YPt5Pd2 (space group Pbam), Li substituting for Pd, 1 in 8 by HSE06 → substitution energy E_sub -1.0 eV
C2 Se1 Sn1 V4 (space group P6̄m2, No. 187), silicon replacing carbon (Si_C), 1 in 8 by r2SCAN-L (remark: doubtful: it includes the strain energy of another functional's geometry) → substitution energy E_sub 2.1 eV
Rh3 Ti5 (space group P6₃/mcm, No. 193), zirconium replacing titanium (Zr_Ti) (8-fold site), 1 in 20 by HSE06 (remark: doubtful: the cell isn't fully relaxed) → substitution energy E_sub 0.4 eV
dititanium carbide (space group I4₁/amd, No. 141), gallium replacing titanium (Ga_Ti), 1 in 16 by PBEsol → substitution energy E_sub 2.0 eV
As1 Cu3 Se4 (space group I4̄2m, No. 121), iron replacing arsenic (Fe_As), 1 in 4 by MACE-MPA-0 (machine-learned potential) → substitution energy E_sub -0.2 eV
cadmium indate (space group I4₁/amd, No. 141), tantalum replacing indium (Ta_In), 1 in 8 by PBEsol (remark: doubtful) → substitution energy E_sub -2.2 eV
Ta15W (space group Pm-3m), Nb substituting for Ta (site 1 of 4), 1 in 30 by r2SCAN → substitution energy E_sub 0.0 eV
Ir1 Sr1 Zn2 (space group P6₃/mmc, No. 194), lithium replacing zinc (Li_Zn), 1 in 16 by HSE06 (remark: doubtful: this method may have relaxed the cell to another structure than the given one) → substitution energy E_sub 0.4 eV
Zr5Ga4 (space group P63/mcm), Hg substituting for Ga (8-fold site), 1 in 16 by r2SCAN+SOC → substitution energy E_sub 1.0 eV
C1 Fe3 Ti1 (space group Pm3̄m, No. 221), niobium replacing titanium (Nb_Ti), 1 in 8 by r2SCAN+rVV10 → substitution energy E_sub 0.8 eV
Nb5 Se4 (space group I4/m, No. 87), rhodium replacing niobium (Rh_Nb) (12-fold site), 1 in 15 by HSE06 → substitution energy E_sub 0.4 eV
Au3Sb2 (space group R-3m), As substituting for Sb, 1 in 14 by r2SCAN → substitution energy E_sub 0.4 eV
α-La₂W₂O₉, europium replacing lanthanum (Eu_La) (site 1 of 2), 1 in 4 by r2SCAN (remark: doubtful: it includes the strain energy of another functional's geometry) → substitution energy E_sub 2.2 eV
Al5 Rh2 (space group P6₃/mmc, No. 194), tin replacing aluminum (Sn_Al) (next to 8 Al and 4 Rh), 1 in 20 by r2SCAN+D3(BJ)-ATM+SOC (remark: doubtful: it includes the strain energy of another functional's geometry) → substitution energy E_sub 1.4 eV
wurtzite aluminum nitride, antimony replacing aluminum (Sb_Al), 1 in 36 by HSE06 → substitution energy E_sub 7.3 eV
stannite-type CZGSe, tin replacing zinc (Sn_Zn), 1 in 4 by WC (remark: doubtful: it includes the strain energy of another functional's geometry) → substitution energy E_sub 1.2 eV
Mg2NbRh4In (space group P4/mmm), Ni substituting for Rh, 1 in 16 by PBEsol → substitution energy E_sub 1.0 eV
Be1 Mg1 P4 Si2 (space group I4̄, No. 82), cadmium replacing magnesium (Cd_Mg), 1 in 4 by HSE06 (remark: doubtful: it includes the strain energy of another functional's geometry) → substitution energy E_sub 0.9 eV
Ce3AlC (space group R-3m), Pb substituting for Al, 1 in 7 by PBEsol → substitution energy E_sub -1.0 eV
Cd1 Pb1 Se1 Te1 (space group R3m, No. 160), arsenic replacing tellurium (As_Te), 1 in 7 by WC (remark: doubtful: it includes the strain energy of another functional's geometry) → substitution energy E_sub 1.5 eV
Cu2 Rb2 S4 Ti1 (space group P4₂/mcm, No. 132), zirconium replacing titanium (Zr_Ti), 1 in 4 by LDA (remark: doubtful: it includes the strain energy of another functional's geometry) → substitution energy E_sub 0.1 eV
In1 Ir1 Rh1 Ti1 (space group I4̄m2, No. 119), molybdenum replacing titanium (Mo_Ti), 1 in 8 by PET-OMat-S (machine-learned potential) → substitution energy E_sub 2.3 eV
MgZn4 (space group C2/m), In substituting for Zn (site 1 of 2), 1 in 24 by HSE06 (remark: doubtful) → substitution energy E_sub 0.1 eV
Co5 Ru3 Si8 (space group R3, No. 146), iridium replacing cobalt (Ir_Co) (next to 7 Si), 1 in 10 by PET-OMat-S (machine-learned potential) → substitution energy E_sub 0.0 eV